First-principles data

At the GGA-PBEsol level, CoCN2 (P6_3/mmc) (under biaxial strain of -1% in the (0001) plane) shows a lowest optical phonon at the zone centre (negative if imaginary) of 81.96 cm⁻¹. According to GGA-PBEsol, Li6SbAs (P4/mmm) (superlattice, 1/1 stacking) has a density of 3.176 g/cm³, a mean distance to the nearest neighbour of 2.702 Å, a lattice constant a of 4.448 Å, a lattice constant c of 6.298 Å, a mean distance from Sb to its 8 nearest neighbours of 2.774 Å and a mean distance from As to its 8 nearest neighbours of 2.678 Å. At the OFR2 level, TiHfB2 (Amm2) shows a volume of 11.7 Å³ per atom. At the GGA-PBEsol level, Eu2FeH6 (Fm-3m) (-1% biaxial strain in the (001) plane) shows a magnetic moment of 1.56 μB per atom.